DFT results

crystal  symmetry  case  functional  remark  result
In7AlP8  F-43m  interstitial P  HSE06  -  charge-state transition level (2+/3+) referenced to the VBM 0.19 eV; charge-state transition level (2+/3+) under the CBM 1.50 eV; charge-state transition level (1+/2+) referenced to the VBM 0.26 eV; charge-state transition level (1+/2+) under the CBM 1.44 eV; charge-state transition level (0/1+) referenced to the VBM 0.36 eV; charge-state transition level (0/1+) under the CBM 1.33 eV
HgCd2Se3  Cc  point defect Se_Hg  r2SCAN+rVV10 with HSE06 band edges  further charges may be stable  charge-state transition level (1+/2+) referenced to the VBM 0.12 eV; charge-state transition level (1+/2+) under the CBM 0.81 eV; charge-state transition level (0/1+) referenced to the VBM 0.34 eV; charge-state transition level (0/1+) under the CBM 0.59 eV